Calculations on an unsupported (001) thin film of I41/amd anatase TiO2 with a thickness of 6 metal-atom layers (2×2 cell, with 1 × (O replaced by 2 Cl) on each face per 57 Å² cell) with one-shot HSE06 on r2SCAN+rVV10 orbitals and geometries (remark: not checked against measurements; these methods wrongly put other TiO2 phases below rutile) yield an energy relative to the bulk rutile (P42/mnm) phase and free HCl and H2O at 0 K of 93.7 meV per cation and a bulk transformation energy from rutile (P42/mnm) to the polymorph from which the slab was cut of -90.5 meV per cation.